Simulation summary

4H-silicon carbide, complex formed by a B dopant on a Si site and a S dopant on a C site (BSi–SC), 4H host, defect with charge 0 and trigonal C3v symmetry by HSE06 at r2SCAN's lattice => ⟨d(B–C)⟩ over 3 C neighbors of the defect B 1.691 Å